Simulation summary

Crystal	System	Functional	Remark	Result
reactant complex of the gas-phase ligand exchange Rh(MeCp)(chd) + Al(CH3)3 → Rh(CH3)(chd) + Al(MeCp)(CH3)2	singlet; chd: 1,3-cyclohexadiene	ωB97X-D3(BJ)	-	entropy with respect to the infinitely separated reactants (298 K, 1 bar) -186.9 J/(mol K); Hirshfeld partial charge summed over the first reactant's atoms 0.24 e
Al2O3 layer on the (001) surface of silicon	Si atom (bonded to 1 F at 1.60 Å, 1 O at 1.65 Å and 2 Si at 2.31 to 2.33 Å; bonded to the added F; 0.8 Å into the Si from the interface) at a Si dangling bond (backed by two Si and one O) with added F (charge 0; 0.2 Å into the Si from the interface) in a stack	HSE06 ΔSCF	atoms' shifts narrowly missed their lab check; one small model of the interface; the frozen core made Si's shifts 12% too large in test molecules	binding-energy shift of the Si 2p photoemission line from its mean position in the defect-free Si interior 1.84 eV
lone Mn ad-atom on Zn(0001)	-	RPBE	the same calculation in r2SCAN+rVV10 missed its lab check on metal adatoms; functionals disagree on its spin	adsorption energy relative to the free atom (negative = bound) -1.141 eV
amorphous ternary oxide containing indium and gallium in a mole ratio of 1 to 2	O atom (neighbours Ga at 1.81 Å (which has 4 O), Ga at 1.87 Å (4 O), In at 2.20 Å (6 O)), quenched sample no. 6, free of defects	HSE06 ΔSCF on r2SCAN geometries	not checked against measurements; a learned potential made the glass	O 1s core-level shift (CLS) from the mean O binding energy in the pristine film 0.16 eV
amorphous ternary oxide containing gallium and zinc in a mole ratio of 1 to 1	O atom (bonded to 1 Ga and 3 Zn at 1.86 to 2.22 Å), quenched sample no. 3, free of defects	r²SCAN	such values missed their lab check; a learned potential made the glass	¹⁷O NMR quadrupolar coupling parameter C_Q 3.54 MHz; electric field gradient asymmetry parameter 0.51
V_Si near the interface of HfO2 over SiO2 on Si(110)	4.4 Å into the Si from interface 4, the lower (110) face of Si against SiO2, at a site bonded to 4 Si	TASK	one site in one model; one charge is only metastable; a nearby site is lower; a lower state of another sort isn't counted; a broken-symmetry spin state; the same calculation in HSE06 missed its lab check	trap energy E_T − E_V for the +1/0 transition, referenced to the Si valence band -0.15 eV
4H-SiC:Zn (P63mc, 1.56% of Si sites, [Zn] = 7.6×10²⁰ cm⁻³)	neutral dopant in a periodic supercell, hexagonal site with 4 C neighbors, undoped r2SCAN lattice parameters, 3m site symmetry, without SOC	HSE06 on r2SCAN geometries	not checked against measurements; another form is close in energy, and other methods may prefer it; the valence band edge is ill-defined	calculated mean energy of the second-lowest minority-spin impurity band in the gap above the valence band edge 0.70 eV; calculated energy of the bottom of the second-lowest minority-spin in-gap impurity band above the valence-band maximum 0.55 eV; calculated top of the second-lowest minority-spin impurity band in the band gap, measured from the valence-band maximum 0.85 eV; filling fraction of the second-lowest in-gap impurity band in the minority-spin channel 5 %; Zn site projection of the second-lowest impurity band in the minority-spin gap 16 %; projection of the second-lowest minority-spin in-gap impurity band onto the atoms adjacent to Zn 39 %
gaseous Ru(CO)4	name: tetracarbonylruthenium	binary-encounter-Bethe (BEB) theory on G0W0 levels//ωB97X-D3(BJ)	not checked against measurements	peak total electron-impact ionisation cross-section 18.2 Å²; electron kinetic energy at the ionisation cross-section peak (E_peak) 87 eV
anatase TiO2(001) with a terminal OH density of 4.7 nm⁻²	band of the Ti-O stretch of OH bonded to Ti (mixed with the bend of OH bonded to Ti; torsion of OH bonded to Ti; the higher in wavenumber of 2 such; 4 modes per cell), cell covering 1.3 square nanometres	rev-vdW-DF2	not checked against measurements; the real surface's full reconstruction is left out	I_IR per cell (E ⊥ surface) 150 km/mol
Ge(111) whose top-layer Ge atoms each carry one H	etch step (*Ge)2GeF2 + F(g) → (*Ge)GeF3 + *Ge• (F• breaking the Ge-Ge back bond; once the site has reacted with 1 HF), simulation cell with a 1.25 nm² cross-section parallel to the surface	r2SCAN+rVV10	not checked against measurements	reaction energy from the separated reactants to the product, at the best site found -3.26 eV
one Fe atom on free-standing graphene with a six-atom hole (one ring) whose 6 rim atoms each carry one H	-	HSE06+rVV10 on r2SCAN+rVV10 geometries	the same calculation in r2SCAN+rVV10 missed its lab check; the top is a crossing of two electronic states	energy at the top of the pass-through barrier, relative to the atom far from the sheet 0.59 eV; energy relative to an adatom on the pristine sheet at the transition state for passing through 0.72 eV
a free-standing (011) film of 8 cation layers cut from polar orthorhombic (Pca21) Hf0.5Zr0.5O2	polar axis c, Hf and Zr in alternate planes, 1×2 cell, with 3 × (OH⁻ added on the positive face and H⁺ added on the negative face) per 75 Å² cell	r2SCAN+rVV10	not checked against measurements; it may have no barrier to the lower form; only metastable	effective coordination number CN_eff for cation plane 7, starting from the surface with positive polarization charge 6.5; effective coordination number CN_eff for cation plane 8, starting from the surface with positive polarization charge 5.3
CHCHCO adsorbed on the Ir (100) facet	-	rev-vdW-DF2	this method missed its lab check	formation energy relative to CH4(g), H2O(g) and H2(g) 2.79 eV
O interstitial near the interface of SiO2 on both c-plane faces of 4H-SiC (model no. 3)	Si-face 4H-SiC(0001)/SiO2 interface 1, 4.6 Å on the 4H-SiC side, 1 C + 1 Si coordination for charge 0, 3 Si coordination for charge -2	HISS	one site in one model; a metastable level in HSE06; the same calculation in HSE06 missed its lab check	-1/-2 trap level above the valence band edge of 4H-SiC 2.43 eV
GaN(0001) with an overlayer of Al2SiO5	Ga atom (bonded to 3 N at 1.91 to 1.93 Å and 1 S at 2.23 Å; bonded to the added S; 1.7 Å into the GaN from the interface at the N face (000-1) of GaN) at an N dangling bond (backed by three Ga) with S in place of the N (charge +1; spin moment 1 μB; 0.6 Å into the GaN from the interface at the N face (000-1) of GaN) in a stack	r2SCAN ΔSCF on HSE06 geometries	atoms' shifts narrowly missed their lab check; one small model of the interface; the mean of any spin-split line; its carriers may lie in a trap of the stack's own	Ga 2p chemical shift relative to the same atom in the absence of the defect 0.48 eV
tetragonal BaTiO3	Pd_i defect	r2SCAN with HSE06 band edges + a polaron self-interaction correction	the perfect host is probably unstable at 0 K; a lower state may be missing	ZPL (h⁺ capture at q = +1) 2.75 eV; lattice relaxation energy for hole capture by the +1 charge state 1.06 eV; average vibrational quantum for hole capture by a center of charge +1 63 meV; Huang–Rhys factor (lower bound) for hole capture in the +1 charge state 17.0; classical barrier for nonradiative hole capture in charge state +1 0.67 eV; emission bandwidth at room temperature for hole capture by a center of charge +1 0.66 eV